{"formula": "Pt₆AuGa intermetallic", "sg": "P4/mmm, no. 123", "xc": "r2SCAN meta-GGA", "states at the Fermi level [per eV per atom]": 1.03}
{"formula": "CoMnPtO6", "sg": "P-31c", "xc": "r2SCAN+U", "states at the Fermi level [per eV per atom]": 0.36}
{"formula": "Hf2Co3Ru", "sg": "R-3m", "xc": "r2SCAN meta-GGA", "states at the Fermi level [per eV per atom]": 0.84}
{"formula": "calcium copper gold arsenide Ca₂Cu₄AuAs₃", "sg": "P4̄m2, no. 115", "xc": "r2SCAN meta-GGA", "states at the Fermi level [per eV per atom]": 0.32}
{"formula": "CaCu5-type YFe₅", "xc": "r2SCAN meta-GGA", "states at the Fermi level [per eV per atom]": 0.81}
{"formula": "FeRh3Ga4", "sg": "P4/mmm", "xc": "r2SCAN meta-GGA", "states at the Fermi level [per eV per atom]": 0.31}
{"formula": "iron vanadium telluride FeVTe₂", "sg": "Pmna, no. 53", "xc": "r2SCAN+rVV10", "states at the Fermi level [per eV per atom]": 0.12}
{"formula": "BaAu2GaAl", "sg": "I-4m2", "xc": "r2SCAN meta-GGA", "states at the Fermi level [per eV per atom]": 0.54}
{"formula": "Hf₃Zr₂Al intermetallic", "sg": "Cmmm, no. 65", "xc": "r2SCAN meta-GGA", "states at the Fermi level [per eV per atom]": 0.94}
{"formula": "Ca₂InGa₂ intermetallic", "sg": "Cmmm, no. 65", "xc": "r2SCAN meta-GGA", "states at the Fermi level [per eV per atom]": 0.41}
{"formula": "MoPd₂Cu intermetallic", "sg": "P4/mmm, no. 123", "xc": "r2SCAN meta-GGA", "states at the Fermi level [per eV per atom]": 0.52}
{"formula": "lanthanum palladium silicide La₂Pd₅Si₃", "sg": "Cmc2₁, no. 36", "xc": "r2SCAN meta-GGA", "states at the Fermi level [per eV per atom]": 0.58}
{"formula": "Ta3Rh4In", "sg": "Pmma", "xc": "r2SCAN meta-GGA", "states at the Fermi level [per eV per atom]": 0.63}
{"formula": "TiMnRhPt", "sg": "F-43m", "xc": "r2SCAN meta-GGA", "states at the Fermi level [per eV per atom]": 0.71}
{"formula": "MgAu₂In intermetallic", "sg": "Pmmn, no. 59", "xc": "r2SCAN meta-GGA", "states at the Fermi level [per eV per atom]": 0.27}
{"formula": "magnesium palladium arsenide Mg₃Pd₄As", "sg": "R3̄m, no. 166", "xc": "r2SCAN meta-GGA", "states at the Fermi level [per eV per atom]": 0.28}
{"formula": "V6AlGe", "sg": "Pm-3", "xc": "r2SCAN meta-GGA", "states at the Fermi level [per eV per atom]": 1.09}
{"formula": "Ba2MgAu4Si3", "sg": "P-4m2", "xc": "r2SCAN meta-GGA", "states at the Fermi level [per eV per atom]": 0.35}
{"formula": "yttrium copper silicide Y₂CuSi", "sg": "P2₁/m, no. 11", "xc": "r2SCAN meta-GGA", "states at the Fermi level [per eV per atom]": 0.51}
{"formula": "lithium protactinium sulfide LiPa₅S₈", "sg": "C2, no. 5", "xc": "r2SCAN meta-GGA", "states at the Fermi level [per eV per atom]": 0.61}
{"formula": "Ba₅RhAu₂ intermetallic", "sg": "C2/c, no. 15", "xc": "r2SCAN meta-GGA", "states at the Fermi level [per eV per atom]": 0.70}
{"formula": "Ba₂Rh₃IrSn₄ intermetallic", "sg": "P4̄m2, no. 115", "xc": "r2SCAN meta-GGA", "states at the Fermi level [per eV per atom]": 0.60}
{"formula": "strontium niobium oxide Sr₄Nb₅O₁₅", "sg": "C2/m, no. 12", "xc": "r2SCAN meta-GGA", "states at the Fermi level [per eV per atom]": 0.21}
{"formula": "Zn₅Ga₂Al₁₂ intermetallic", "sg": "Immm, no. 71", "xc": "r2SCAN meta-GGA", "states at the Fermi level [per eV per atom]": 0.35}